Cu2Co3 [Immm], (001) facet, 18.2-Å-thick slab | PBE | net spin moment: 0.97 μB/atom